First-principles data

Task: estimate the DFT (r2SCAN) result for MgRuIrGa [F-43m, cubic] (at the lattice parameters of MgRuIrSn).
Answer: bulk resistivity at room temperature 22.2 μΩ-cm

As measured, Au (Fm-3m) has a resistivity of 2.2 μΩ cm (bulk value).
Q: What does DFT (r2SCAN) give for gold?
A: The bulk resistivity at room temperature is 2.9 μΩ-cm.

Q: What does DFT (PBEsol) give for NbWPt2 [Pmmm, orthorhombic]?
A: The bulk resistivity at room temperature is 18.0 μΩ-cm.

Task: estimate the DFT (r2SCAN) result for AgZr [P-3m1].
Answer: bulk resistivity at room temperature 57.4 μΩ-cm